First-principles data

[HSEsol] BaGd2O5Zn in Pnma, #62: electronic permittivity = 4.15
[r2SCAN with spin-orbit coupling, by independent particles and with the shift to HSE06's gap] cubic F2Pb, geometry: r2SCAN: electronic permittivity = 3.36; vs lab value: electronic permittivity = 2.9 (fluorite, approximate value)
[r2SCANh] tetragonal AgGaS2: electronic permittivity = 5.82; vs lab value: electronic permittivity = 5.7 (chalcopyrite)
[HSEsol] BaGa2O8Si2 in C2/c, #15: electronic permittivity = 2.63
[r2SCAN with independent particles and r2SCAN's gap] antifluorite GeMg2, geometry: r2SCAN: electronic permittivity = 13.4; vs lab value: electronic permittivity = 13.9
[LDA] BiO4Ta in Pnna, #52: electronic permittivity = 6.04
[PBEsol] wurtzite GaN in P63mc, #186: electronic permittivity = 5.90; vs lab value: electronic permittivity = 5.3
[r2SCAN+D3] BaLa2O5Zn in I4/mcm, #140: electronic permittivity = 4.46